Simulation summary

## non-crystalline In–Ga–Zn oxide with [In]:[Ga]:[Zn] = 1:1:4, O atom (bonded to 1 Ga and 3 Zn; 3.09 Å from the defect) at an O vacancy (charge +2; the missing O was bonded to 1 In, 1 Ga and 2 Zn; nearest metals Ga at 2.0 Å, Zn at 2.1 Å, Zn at 2.6 Å, In at 2.7 Å and Zn at 3.2 Å)
r²SCAN results
remark: not checked against measurements; a learned potential made the glass; includes a lasting rearrangement of the glass; without the cell's charged background, about 0.2 eV higher per unit of positive charge; with the core hole its sign may differ
initial-state O 1s binding energy relative to the average for oxygen in the defect-free film: 0.68 eV
initial-state O 1s core-level binding energy shift relative to the same atom in the defect-free structure: 0.04 eV

## amorphous InGaZnO4 of low density (5.53 g/cm³), O atom (bonded to 2 In and 2 Zn; 2.95 Å from the defect) at interstitial H (charge -1; as H on metal; nearest metals In at 1.9 Å, In at 2.0 Å, In at 3.6 Å, In at 3.7 Å and In at 3.7 Å)
r²SCAN results
remark: not checked against measurements; a learned potential made the glass; usually not the lowest form at this charge; without the cell's charged background, about 0.2 eV higher per unit of positive charge; with the core hole its sign may differ
initial-state O 1s binding energy relative to the average for oxygen in the defect-free film: -0.32 eV
initial-state O 1s core-level binding energy shift relative to the same atom in the defect-free structure: -0.14 eV

## non-crystalline In–Ga–Zn oxide with [In]:[Ga]:[Zn] = 2:2:1, O atom (bonded to 1 In, 1 Ga and 1 Zn; 3.86 Å from the defect) at interstitial H (charge +1; as a hydroxyl; nearest metals Ga at 2.4 Å, In at 2.5 Å, Ga at 2.5 Å, Zn at 2.6 Å and Ga at 2.9 Å)
r²SCAN results
remark: not checked against measurements; a learned potential made the glass; without the cell's charged background, about 0.2 eV higher per unit of positive charge; with the core hole its sign may differ
initial-state O 1s binding energy relative to the average for oxygen in the defect-free film: -0.35 eV
initial-state O 1s core-level binding energy shift relative to the same atom in the defect-free structure: 0.11 eV

## amorphous In-Ga-Zn oxide (In:Ga:Zn = 4:2:3), O atom (bonded to 3 In and 1 Ga; to 3 In without the defect; 2.74 Å from the defect) at an O vacancy holding one H (charge -1; as H on metal; the missing O was bonded to 2 In and 1 Ga; nearest metals In at 1.9 Å, In at 2.1 Å, Ga at 2.9 Å, In at 3.1 Å and Ga at 3.2 Å)
r²SCAN results
remark: not checked against measurements; a learned potential made the glass; it may ionize in a larger cell; metals trap two of the electrons, and in HSE06 such forms are almost never as stable as charge +1; includes a lasting rearrangement of the glass; without the cell's charged background, about 0.2 eV higher per unit of positive charge; with the core hole its sign may differ
initial-state O 1s binding energy relative to the average for oxygen in the defect-free film: 0.36 eV
initial-state O 1s core-level binding energy shift relative to the same atom in the defect-free structure: 0.73 eV

## amorphous Ga-Zn oxide (Ga:Zn = 1:1), O atom (bonded to 2 Ga and 1 Zn; 2.69 Å from the defect) at interstitial H (charge -1; as H on metal; nearest metals Ga at 1.6 Å, Ga at 2.2 Å, Ga at 3.0 Å, Zn at 3.1 Å and Zn at 3.3 Å)
r²SCAN results
remark: not checked against measurements; a learned potential made the glass; usually not the lowest form at this charge; without the cell's charged background, about 0.2 eV higher per unit of positive charge; with the core hole its sign may differ
initial-state O 1s binding energy relative to the average for oxygen in the defect-free film: 0.07 eV
initial-state O 1s core-level binding energy shift relative to the same atom in the defect-free structure: -0.27 eV

## amorphous In-Ga-Zn oxide (In:Ga:Zn = 1:1:2), O atom (bonded to 1 In and 3 Zn; 2.52 Å from the defect) at an O vacancy (charge 0; the missing O was bonded to 2 In and 2 Zn; nearest metals Zn at 1.7 Å, In at 1.8 Å, In at 2.5 Å, Zn at 2.6 Å and Zn at 3.5 Å)
r²SCAN results
remark: not checked against measurements; a learned potential made the glass; with the core hole its sign may differ
initial-state O 1s binding energy relative to the average for oxygen in the defect-free film: 0.16 eV
initial-state O 1s core-level binding energy shift relative to the same atom in the defect-free structure: 0.33 eV

## non-crystalline In–Ga–Zn oxide with [In]:[Ga]:[Zn] = 1:2:1, O atom (of a hydroxyl; neighbours Zn at 1.99 Å (which has 4 O), Zn at 2.02 Å (4 O), Zn at 2.14 Å (4 O); H at 0.966 Å; 0.97 Å from the defect) at interstitial H (charge -1; as a hydroxyl; nearest metals Zn at 2.5 Å, Zn at 2.5 Å, Zn at 2.5 Å, Ga at 3.2 Å and Ga at 3.2 Å)
r²SCAN results
remark: not checked against measurements; a learned potential made the glass; metals trap two of the electrons, and in HSE06 such forms are almost never as stable as charge +1; includes a lasting rearrangement of the glass; without the cell's charged background, about 0.2 eV higher per unit of positive charge; with the core hole its sign may differ
initial-state O 1s binding energy relative to the average for oxygen in the defect-free film: 0.87 eV
initial-state O 1s core-level binding energy shift relative to the same atom in the defect-free structure: 1.27 eV

## amorphous In-Ga-Zn oxide (In:Ga:Zn = 2:1:1), O atom (bonded to 2 In, 1 Ga and 1 Zn; 2.33 Å from the defect) at interstitial H (charge -1; as H on metal; nearest metals Zn at 1.5 Å, Ga at 2.1 Å, In at 2.6 Å, In at 3.2 Å and Ga at 3.5 Å)
r²SCAN results
remark: not checked against measurements; a learned potential made the glass; usually not the lowest form at this charge; without the cell's charged background, about 0.2 eV higher per unit of positive charge; with the core hole its sign may differ
initial-state O 1s binding energy relative to the average for oxygen in the defect-free film: 0.21 eV
initial-state O 1s core-level binding energy shift relative to the same atom in the defect-free structure: -0.15 eV

## amorphous In₂O₃ (a-In₂O₃), O atom (bonded to 4 In; 3.08 Å from the defect) at an O vacancy holding two H (charge +2; as one H on metal and a hydroxyl; the missing O was bonded to 4 In; nearest metals In at 2.0 Å, In at 2.1 Å, In at 2.7 Å, In at 2.8 Å and In at 3.8 Å)
r²SCAN results
remark: not checked against measurements; a learned potential made the glass; without the cell's charged background, about 0.2 eV higher per unit of positive charge; with the core hole its sign may differ
initial-state O 1s binding energy relative to the average for oxygen in the defect-free film: 0.25 eV
initial-state O 1s core-level binding energy shift relative to the same atom in the defect-free structure: 0.06 eV

## amorphous In-Ga oxide (In:Ga = 1:1), O atom (bonded to 3 In; 1.68 Å from the defect) at interstitial H (charge -1; as a hydroxyl; nearest metals Ga at 2.3 Å, In at 2.5 Å, In at 2.8 Å, In at 3.1 Å and In at 3.4 Å)
r²SCAN results
remark: not checked against measurements; a learned potential made the glass; metals trap two of the electrons, and in HSE06 such forms are almost never as stable as charge +1; includes a lasting rearrangement of the glass; without the cell's charged background, about 0.2 eV higher per unit of positive charge; with the core hole its sign may differ
initial-state O 1s binding energy relative to the average for oxygen in the defect-free film: 0.13 eV
initial-state O 1s core-level binding energy shift relative to the same atom in the defect-free structure: 0.39 eV

## non-crystalline In–Ga–Zn oxide with [In]:[Ga]:[Zn] = 5:1:3, O atom (bonded to 1 In and 3 Zn; 3.77 Å from the defect) at an O vacancy holding one H (charge +1; as H on metal; the missing O was bonded to 2 In, 1 Ga and 1 Zn; nearest metals Ga at 2.0 Å, In at 2.3 Å, In at 2.5 Å, Zn at 2.5 Å and In at 3.4 Å)
r²SCAN results
remark: not checked against measurements; a learned potential made the glass; without the cell's charged background, about 0.2 eV higher per unit of positive charge; with the core hole its sign may differ
initial-state O 1s binding energy relative to the average for oxygen in the defect-free film: -0.01 eV
initial-state O 1s core-level binding energy shift relative to the same atom in the defect-free structure: -0.12 eV

## non-crystalline In–Ga–Zn oxide with [In]:[Ga]:[Zn] = 2:1:2, O atom (bonded to 2 In, 1 Ga and 1 Zn; 4.00 Å from the defect) at interstitial H (charge +1; as a hydroxyl; nearest metals In at 2.6 Å, In at 2.7 Å, Zn at 2.7 Å, Zn at 2.8 Å and Zn at 3.0 Å)
r²SCAN results
remark: not checked against measurements; a learned potential made the glass; without the cell's charged background, about 0.2 eV higher per unit of positive charge; with the core hole its sign may differ
initial-state O 1s binding energy relative to the average for oxygen in the defect-free film: 0.66 eV
initial-state O 1s core-level binding energy shift relative to the same atom in the defect-free structure: 0.20 eV

## non-crystalline In–Ga–Zn oxide with [In]:[Ga]:[Zn] = 1:3:2, O atom (bonded to 2 Ga and 1 Zn; 3.02 Å from the defect) at an O vacancy (charge +2; the missing O was bonded to 2 Ga and 1 Zn; nearest metals Ga at 2.3 Å, Zn at 2.7 Å, Ga at 3.2 Å, Ga at 3.4 Å and Zn at 3.5 Å)
r²SCAN results
remark: not checked against measurements; a learned potential made the glass; without the cell's charged background, about 0.2 eV higher per unit of positive charge; with the core hole its sign may differ
initial-state O 1s binding energy relative to the average for oxygen in the defect-free film: 0.23 eV
initial-state O 1s core-level binding energy shift relative to the same atom in the defect-free structure: 0.31 eV

## amorphous In-Ga oxide (In:Ga = 3:1), O atom (bonded to 2 In and 1 Ga; 2.58 Å from the defect) at an O vacancy holding two H (charge +2; as one H on metal and a hydroxyl; the missing O was bonded to 2 In and 2 Ga; nearest metals Ga at 2.0 Å, In at 2.2 Å, Ga at 2.2 Å, In at 2.7 Å and Ga at 3.4 Å)
r²SCAN results
remark: not checked against measurements; a learned potential made the glass; without the cell's charged background, about 0.2 eV higher per unit of positive charge; with the core hole its sign may differ
initial-state O 1s binding energy relative to the average for oxygen in the defect-free film: 0.30 eV
initial-state O 1s core-level binding energy shift relative to the same atom in the defect-free structure: 0.46 eV

## amorphous Ga₂O₃ (a-Ga₂O₃), O atom (bonded to 3 Ga; 2.43 Å from the defect) at an O vacancy holding two H (charge +2; as one H on metal and a hydroxyl; the missing O was bonded to 4 Ga; nearest metals Ga at 1.8 Å, Ga at 2.1 Å, Ga at 2.2 Å, Ga at 2.4 Å and Ga at 3.3 Å)
r²SCAN results
remark: not checked against measurements; a learned potential made the glass; without the cell's charged background, about 0.2 eV higher per unit of positive charge; with the core hole its sign may differ
initial-state O 1s binding energy relative to the average for oxygen in the defect-free film: 0.10 eV
initial-state O 1s core-level binding energy shift relative to the same atom in the defect-free structure: 0.17 eV

## non-crystalline In–Ga–Zn oxide with [In]:[Ga]:[Zn] = 3:1:2, O atom (bonded to 1 In, 1 Ga and 1 Zn; 2.91 Å from the defect) at an O vacancy holding one H (charge -1; as H on metal; the missing O was bonded to 2 In, 1 Ga and 1 Zn; nearest metals Ga at 1.9 Å, Zn at 1.9 Å, In at 2.1 Å, In at 2.3 Å and In at 3.7 Å)
r²SCAN results
remark: not checked against measurements; a learned potential made the glass; metals trap two of the electrons, and in HSE06 such forms are almost never as stable as charge +1; without the cell's charged background, about 0.2 eV higher per unit of positive charge; with the core hole its sign may differ
initial-state O 1s binding energy relative to the average for oxygen in the defect-free film: -0.33 eV
initial-state O 1s core-level binding energy shift relative to the same atom in the defect-free structure: -0.10 eV